the gas-phase dissociative electron attachment e⁻ + WCl4(OH) → WCl4 + OH⁻ by CCSD(T)//ωB97X-D3(BJ) (remark: not checked against measurements) -> thermodynamic energy threshold E_thr at 0 K 1.76 eV
Al2O3/4H-SiC(0001) stack, O atom (bonded to 3 Al at 1.80 to 1.87 Å; 2.6 Å from the defect's centre; 2.8 Å into the amorphous Al2O3 from the interface at the Si face (0001) of 4H-SiC) at interstitial H (charge -1; 2.8 Å into the amorphous Al2O3 from the interface at the Si face (0001) of 4H-SiC) in a stack by PBEsol ΔSCF on HSE06 geometries (remark: atoms' shifts narrowly missed their lab check; one small model of the interface; includes a wider rearrangement of the stack; atoms move off their sites) -> oxygen 1s binding energy minus its average over the interior of the amorphous Al2O3 lacking the defect -1.47 eV, initial-state (IS) core-level shift ΔEIS of O 1s, with the mean binding energy inside the defect-free amorphous Al2O3 taken as zero -1.24 eV, ΔBE(O 1s), final-state component, w.r.t. avg. BE inside defect-free a-Al2O3 -0.23 eV
hydroxylated m-HfO2(-111) with terminal and bridging OH coverages of 2.3 and 2.3 nm⁻², surface Hf atom (bonded to 6 O, and to N of the adsorbate; 2.0 Å below the adsorbate-free surface's top heavy atom) beside intact adsorbed SiH2(NMe2)2, coverage 0.76 per nm² by r²SCAN ΔSCF on r²SCAN+rVV10 geometries (remark: its lab check passed, but had no case like this; its calibration, in a metal, may not carry over; a bond of the surface opens; less sure for a transition metal in a compound) -> EB(Hf 4f7/2) (adsorbate-free surface E_vac = 0, calibrated to one experimental line) 21.70 eV
the reaction NH3* → NH2* + H* on Ru(0001) precovered with 1.3 hfac per nm², 1.59 nm² cell, hfac: hexafluoroacetylacetonate by harmonic transition-state theory on rev-vdW-DF2 (remark: this method missed its lab check on clean surfaces' barriers) -> log10(kf/s⁻¹) at 200 °C -0.5, log10(kf/s⁻¹) at 300 °C 2.0, log10(kf/s⁻¹) at 400 °C 3.8, log10 of the reverse rate coefficient in s⁻¹ per surface site at 300 °C, for unit coverages of the reacting species 2.8
(111) facet of In2O3 in the bixbyite structure, hydroxylated to 3.4 bridging OH per nm², Ga atom (in C2H6Ga; bonded to 2 C, and to 2 O of the surface) of the adsorbed product of the step O-H* + GaMe3 → O-GaMe2* + CH4, coverage 0.56 per nm² by PBEsol ΔSCF on r²SCAN+rVV10 geometries (remark: not checked against measurements; the product may have lower forms) -> XPS shift ΔEB of Ga 2p3/2 relative to Ga with 3 C neighbours in trimethylgallium vapour -2.12 eV
amorphous In-Zn mixed oxide with a molar In-to-Zn ratio of 1:5, O atom (bonded to 4 Zn; 3.06 Å from the defect) at interstitial H (charge -1; as H on metal; nearest metals Zn at 1.7 Å, Zn at 1.7 Å, Zn at 2.6 Å, In at 2.6 Å and In at 3.3 Å) by DFT-r2SCAN (remark: such values missed their lab check; a learned potential made the glass; usually not the lowest form at this charge) -> ¹⁷O QCC (C_Q) -2.52 MHz, asymmetry ηQ of the quadrupole coupling tensor 0.85
OH-terminated amorphous InGaZnO4 (6.9 OH nm⁻²), O atom (in C6H14O2Ti; bonded to C and Ti; one of 2 alike) of the adsorbed product of the step O-H* + O-Ti(OiPr)3* → (O)2Ti(OiPr)2* + iPrOH (earlier: Ti(OiPr)4 binds at O-H and loses OiPr as iPrOH), coverage 0.86 per nm² by PBEsol ΔSCF on r²SCAN+rVV10 geometries (remark: its lab check passed, but had no case like this; one small patch, and a learned potential made the glass; the surface is metastable, as it has a lower form; the product may have lower forms) -> EB(O 1s) (adsorbate-free surface E_vac = 0, calibrated to one experimental line) 535.84 eV, O 1s binding energy shift relative to the substrate peak 1.20 eV
pristine Ir(111) slab, band of the rock of CH3 bonded to C (mixed with the twist of CH2 bonded to C and Ir; the lower in wavenumber of 2 such; 2 modes per cell) at the reacting site before the step Et* + H* → C2H6 (earlier: C2H6 dissociates at a bond to H), 1.0 nm² cell by r²SCAN+rVV10 (remark: such values missed their lab check in r2SCAN+rVV10) -> lower end of the band's harmonic frequency range 911 cm^-1, highest harmonic frequency in the band 945 cm^-1